First-principles data

We ran PET-OMAD-S (machine-learned potential) on tetragonal SrAgSi3 (space group I4mm) and found that its C44 is 42.71 GPa, its Poisson's ratio (Hill) is 0.307, its aggregate compressional wave velocity V_P is 5.068 km s⁻¹, its transverse elastic wave velocity in the polycrystal is 2.676 km s⁻¹ and its Debye characteristic temperature from elastic data is 331.9 K.

When tetragonal MgSnP2 (space group I-42d) is calculated with PET-OMAD-S (machine-learned potential), the C44 is 36.63 GPa, the highest zone-center phonon frequency of the computed cell is 357.1 cm^-1, the Poisson's ratio (Hill) is 0.307, the aggregate compressional wave velocity V_P is 5.192 km s⁻¹, the transverse elastic wave velocity in the polycrystal is 2.739 km s⁻¹ and the Debye characteristic temperature from elastic data is 312.5 K.

When tetragonal Al5N4As (space group I-4m2) is calculated with PET-OMat-S (machine-learned potential), the C44 is 96.10 GPa, the Poisson's ratio (Hill) is 0.288, the H_V (empirical estimate) is 11.18 GPa, the aggregate compressional wave velocity V_P is 8.400 km s⁻¹, the transverse elastic wave velocity in the polycrystal is 4.584 km s⁻¹ and the Debye characteristic temperature from elastic data is 655.2 K.

When FeGa2Se4 (space group I-4) is calculated with PET-OMat-S (machine-learned potential), the C44 is 28.00 GPa, the Poisson's ratio (Hill) is 0.266, the aggregate compressional wave velocity V_P is 3.605 km s⁻¹, the transverse elastic wave velocity in the polycrystal is 2.035 km s⁻¹ and the Debye characteristic temperature from elastic data is 230.6 K.